Task: estimate the DFT (r2SCAN) result for intermetallic Sc6CuAl3 (C2/m).
Answer: ρ_calc 3.34 g/cc, energy relative to competing phases 56 meV per atom, cohesive energy per atom 4.21 eV atom⁻¹ and density of states at the Fermi level 0.81 per eV per atom

Q: What does DFT (r2SCAN) give for C1 N1 Th2(10-17) surface (R-3m)?
A: The workfunction is 2.22 eV.

Q: What does DFT (r2SCAN) give for intermetallic La2Rh2Zn (C2/c)?
A: The shear modulus is 23 GPa and the modulus of elasticity is 63 GPa.

Task: estimate the DFT (r2SCAN) result for intermetallic W6Mo(21-30) surface (R-3).
Answer: workfunction 4.26 eV

Q: What does RPBE give for the (10-10) surface of InZr3N2 (P63/mmc)?
A: The H adsorption energy (RPBE) is -0.58 eV.

Q: What does DFT (r2SCAN) give for intermetallic ScAuZn (Cmcm)?
A: The V/N is 18.0 A^3/atom.

Task: estimate the DFT (r2SCAN) result for Ti2TlC MAX phase(10-12) surface.
Answer: E_surf 1.92 J/m2

Q: What does DFT (r2SCAN) give for the silver tantalum tungsten oxide AgTaWO6 (R3)?
A: The V/N is 12.9 A^3/atom.

Q: What does hybrid DFT (HSE06) give for Sr3MoO6 (R-3)?
A: The calculated bandgap energy is 3.92 eV.

Task: estimate the learned potential, on a structure that it relaxed and DFT didn't result for the (101) surface plane of zirconium lead oxide Zr6Pb2O (P4/mnc).
Answer: H adsorption energy from a machine-learned potential (geometry optimized with that potential, not DFT) -1.24 eV

Q: What does r²SCAN+rVV10 give for Ge1 Pb4 S4 Te1 (R-3m)?
A: The magnetic moment per atom is 0.00 μB per atom.

Q: What does DFT (r2SCAN) give for As1 S1 Tb1 (Pnma) (remark: 4f levels left out)?
A: The calculated bandgap energy is 0.00 eV.

Task: estimate the a hydrogen-like model (on r²SCAN's band mass) result for a S-for-As substitution in aluminum bismuth arsenide Al2BiAs (I-42d) (remark: a hydrogen-like estimate).
Answer: HSE06 donor ionization energy 0.01 eV and deepest defect level from the nearest band edge (HSE06) 0.01 eV

Q: What does r²SCAN+rVV10 give for the (110) surface plane of potassium gallium germanide KGa3Ge (I4mm)?
A: The E_surf is 0.82 J/m2.

Q: What does DFT (r2SCAN) give for the lead palladium tin telluride Pb8PdSn7Te16 (Cm)?
A: The ρ_calc is 7.15 g/cc, the energy relative to competing phases is 54 meV per atom, the cohesive energy per atom is 3.02 eV atom⁻¹ and the density of states at the Fermi level is 0.13 per eV per atom.

Q: What does r²SCAN+U give for the magnesium nickel oxide Mg7NiO8 (P4/mmm)?
A: The shear modulus is 132 GPa and the modulus of elasticity is 315 GPa.

Q: What does r²SCAN+U give for Ca1 O7 P2 V1 (P-1)?
A: The elongation of the Wulff shape is 1.092, the flatness of the minimum-surface-energy crystal shape is 1.36, the Wulff area ratio A_{hkl}/A_total for the dominant form is 29 %, the average surface energy of the equilibrium crystal shape is 0.66 J/m2, the E_f of a 5 nm nanoparticle is -2.726 eV atom⁻¹ and the sphericity of the Wulff shape is 0.85.

Q: What does r²SCAN+rVV10, with faces that a learned potential relaxed and DFT didn't give for Se2 Si1 Sr2 Te2 (P2_1/m)?
A: The E_form of a 5 nm particle from MLFF-relaxed slabs not re-relaxed in DFT is -1.318 eV atom⁻¹.

Task: estimate the DFT (r2SCAN) result for the niobium gallium antimonide Nb5GaSb2 (I4/mcm).
Answer: formation energy -0.39 eV atom⁻¹

Q: What does RPBE give for the (110) surface of Ce2Ni5B4 (C2/m) (no spin)?
A: The E_surf is 1.46 J/m2.

Q: What does DFT (r2SCAN) give for CrPd16Si15 (Cm)?
A: The formation energy is -0.48 eV atom⁻¹.

Q: What does the spin-polarised Bethe-Salpeter equation (on G0W0's levels from HSE06) give for H4 Ni3 O9 Si2 (P31m)?
A: The lowest d-d exciton energy (BSE) is 0.62 eV.

Q: What does DFT (r2SCAN) give for the strontium lanthanum oxide Sr2La2O5 (Cmcm)?
A: The magnetic moment per atom is 0.00 μB per atom.

Q: What does DFT (r2SCAN) give for As2 Ba2 O8 Sr1 (R-3m)?
A: The V/N is 15.3 A^3/atom.